Sc₂GeS (space group P3m1); OFR2; electronic density of states near the Fermi level (within about 0.2 eV): 0.610 states/eV per atom
HfTi₂SrO₆ (space group P-6m2); DFT-r2SCAN (remark: doubtful: the run may have ended in a false, metastable or unconverged electronic or spin state); electronic density of states near the Fermi level (within about 0.2 eV): 0.835 states/eV per atom; spin polarization ratio near the Fermi energy: 90.56 %; largest single-site spin moment (m_max): 0.865 μ_B
CeNiCd (space group P-62m); DFT-r2SCAN; electronic density of states near the Fermi level (within about 0.2 eV): 1.428 states/eV per atom
ZnTi4In5 (space group P4/mmm); DFT (LDA); electronic density of states near the Fermi level (within about 0.2 eV): 0.861 states/eV per atom
Sn₂C₃Si₃ (space group Amm2); WC; electronic density of states near the Fermi level (within about 0.2 eV): 0.348 states/eV per atom
RuNiSrGe₂ (space group I-4m2); WC; electronic density of states near the Fermi level (within about 0.2 eV): 0.379 states/eV per atom
Ca2La2Pd2CuAg (space group Cm), at 1.5 GPa; DFT (LDA); electronic density of states near the Fermi level (within about 0.2 eV): 0.700 states/eV per atom
Ir₂FeMo (space group Pmmm); DFT-PBEsol (remark: not the ground state); electronic density of states near the Fermi level (within about 0.2 eV): 0.777 states/eV per atom; average electron speed at the Fermi level: 4.172 10⁵ m/s; spin polarization ratio near the Fermi energy: 3.50 %; VRH shear modulus G: 165.1 GPa; Young's modulus (Voigt–Reuss–Hill average): 419.2 GPa; largest single-site spin moment (m_max): 2.370 μ_B
PtCoLa₂C (space group P4/mmm), at the lattice parameters of La₂CoAuC; optB88-vdW; electronic density of states near the Fermi level (within about 0.2 eV): 0.548 states/eV per atom; largest single-site spin moment (m_max): 0.000 μ_B
InCu₄Ca (space group F-43m), at 6 GPa; DFT-PBEsol; electronic density of states near the Fermi level (within about 0.2 eV): 0.451 states/eV per atom
MnP-type WP (space group Pnma); mBEEF; electronic density of states near the Fermi level (within about 0.2 eV): 0.355 states/eV per atom
Ti3MoRu3Co (space group P4mm); DFT-HSE06; electronic density of states near the Fermi level (within about 0.2 eV): 0.287 states/eV per atom; spin polarization ratio near the Fermi energy: 9.39 %; largest single-site spin moment (m_max): 1.974 μ_B